Simulation summary

| Crystal | Symmetry | Case | Theory | Remark | Result | observed |
|---|---|---|---|---|---|---|
| ZrPt$_{2}$Se$_{3}$Te$_{3}$ | No. 8 | - | r2SCAN+D3(BJ) | - | lattice parameter along the a axis 19.47 Å; b 3.863 Å; c 6.039 Å; calculated density 8.057 g cm⁻³; mean nearest-neighbour distance 2.594 Å; angle β between the conventional lattice vectors a and c 91.92 deg | - |
| Mn2AlAs | P21 | - | DFT (PBE) | - | lattice parameter along the a axis 4.712 Å; b 4.729 Å; c 4.811 Å; angle β between the conventional lattice vectors a and c 93.13 deg | - |
| ordered MgSe$_{0.5}$Te$_{0.5}$ | No. 31 | sulfur atom occupying a tellurium lattice site, 1 in every 8 substituted | DFT (r2SCAN) | - | lattice parameter along the a axis 4.350 Å; b 7.564 Å; c 7.046 Å; mean distance between the dopant and its 4 nearest neighbours 2.485 Å; volume change per atom -2.466 % | - |
| HfTaC$_{2}$ | No. 123 | nitrogen atom occupying a carbon lattice site (next to 2 Hf and 4 Ta), x_N = 12.5% | DFT (r2SCAN) | - | lattice parameter along the a axis 3.223 Å; c 4.502 Å; mean distance between the dopant and its 6 nearest neighbours 2.318 Å; volume change per atom -0.183 % | - |
| W$_{3}$MoS$_{6}$Se$_{2}$ | No. 6 | phosphorus atom occupying a sulfur lattice site (site 5 of 6), 1 in every 12 substituted | PBE+D3(BJ) | - | lattice parameter along the a axis 5.542 Å; b 3.200 Å; c 12.14 Å; mean distance between the dopant and its 3 nearest neighbours 2.423 Å; volume change per atom -1.318 % | - |
| PdSeS | P21/c | - | DFT (PBEsol) | - | lattice parameter along the a axis 5.676 Å; b 7.604 Å; c 5.589 Å; calculated density 5.988 g cm⁻³; mean nearest-neighbour distance 2.277 Å; angle β between the conventional lattice vectors a and c 90.60 deg | - |
| Sr2LaRuO6 | R-3 | Ca substituting for La, 1 in 4 | DFT (PBEsol) | not the ground state | lattice parameter along the a axis 5.946 Å; c 13.94 Å; mean distance between the dopant and its 6 nearest neighbours 2.281 Å; volume change per atom -1.946 % | - |
| D023 HfAl$_{3}$ | No. 139 | - | DFT (r2SCAN) | - | lattice parameter along the a axis 3.979 Å; c 17.00 Å; calculated density 6.402 g cm⁻³; mean nearest-neighbour distance 2.814 Å; Hf–neighbour distance averaged over the 12 closest atoms 2.880 Å | a = 3.89 Å (TiAl3 type (DO22), high-temperature form), density 6.31 g/cm³ (X-ray) |
| ordered MoS$_{0.5}$Se$_{1.5}$ | No. 156 | - | r2SCAN+D3(BJ) | - | lattice parameter along the a axis 3.268 Å; c 12.85 Å | - |
| Ti$_{3}$IrSi$_{4}$ | No. 6 | - | DFT (r2SCAN) | - | lattice parameter along the a axis 4.915 Å; b 3.761 Å; c 6.220 Å; angle β between the conventional lattice vectors a and c 91.69 deg | - |
| ordered Hf$_{0.5}$Ti$_{0.5}$N | No. 123 | tungsten atom occupying a hafnium lattice site, x_W = 25% | DFT (LDA) | - | lattice parameter along the a axis 3.052 Å; c 4.316 Å; mean distance between the dopant and its 6 nearest neighbours 2.156 Å; volume change per atom -1.923 % | - |
| gamma-TiAl | - | boron atom occupying an aluminum lattice site, x_B = 12.5% | DFT (r2SCAN) | - | lattice parameter along the a axis 2.803 Å; c 3.918 Å; mean distance between the dopant and its 12 nearest neighbours 2.738 Å; volume change per atom -4.258 % | - |
| Hf$_{2}$InC MAX phase | No. 194 | silicon atom occupying a carbon lattice site, 1 in every 8 substituted | DFT (r2SCAN) | - | lattice parameter along the a axis 3.355 Å; c 14.82 Å; mean distance between the dopant and its 6 nearest neighbours 2.455 Å; volume change per atom 3.084 % | - |
| Sn$_{2}$CGe | No. 160 | - | DFT (PBEsol) | - | lattice parameter along the a axis 3.901 Å; c 19.84 Å | - |
| Cu5ZnS4Te2 | P3m1 | Bi substituting for Te (5-fold site), 1 in 6 | DFT (PBE) | - | lattice parameter along the a axis 3.846 Å; c 19.64 Å; mean distance between the dopant and its 5 nearest neighbours 2.724 Å; volume change per atom -0.413 % | - |
| HfSTe | No. 156 | - | PBE+D3(BJ) | - | lattice parameter along the a axis 3.738 Å; c 6.242 Å | - |
| linnaeite (Co$_{3}$S$_{4}$) | - | tellurium atom occupying a sulfur lattice site, x_Te = 12.5% | DFT (PBE) | - | lattice parameter along the a axis 9.428 Å; mean distance between the dopant and its 4 nearest neighbours 2.497 Å; volume change per atom 4.589 % | - |
| PbGeSi14 | P-42m | - | DFT (PBEsol) | - | lattice parameter along the a axis 5.533 Å; c 11.07 Å | - |
| alpha-CaF$_{2}$ | - | - | DFT (LDA) | - | lattice parameter along the a axis 5.325 Å | a = 5.45 Å |
| ordered Hf$_{0.75}$Zr$_{0.25}$O$_{2}$ | No. 121 | titanium atom occupying a hafnium lattice site (site 1 of 2), 1 in every 6 substituted | DFT (PBEsol) | - | lattice parameter along the a axis 5.022 Å; c 10.32 Å; mean distance between the dopant and its 4 nearest neighbours 1.879 Å; volume change per atom -0.259 % | - |
| ordered W$_{0.125}$Mo$_{0.875}$N | No. 8 | - | DFT (r2SCAN) | - | lattice parameter along the a axis 10.04 Å; b 5.729 Å; c 5.634 Å | - |
| AuCuSn2 | P3m1 | Li substituting for Cu (site 3 of 3), 1 in 9 | DFT (PBEsol) | - | lattice parameter along the a axis 4.226 Å; c 15.83 Å; mean distance between the dopant and its 8 nearest neighbours 2.707 Å; volume change per atom 0.299 % | - |
| alpha-Si$_{3}$N$_{4}$ | - | sulfur atom occupying a nitrogen lattice site (site 4 of 4), 1 in every 16 substituted | DFT (PBE) | - | lattice parameter along the a axis 7.891 Å; c 5.704 Å; mean distance between the dopant and its 3 nearest neighbours 2.181 Å; volume change per atom 2.892 % | - |
| MgCd$_{2}$STe$_{2}$ | No. 44 | +2% biaxial strain in the (100) plane, {100} in the parent tetragonal cell | DFT (PBE) | - | lattice parameter along the a axis 4.400 Å; b 4.603 Å; c 19.09 Å | - |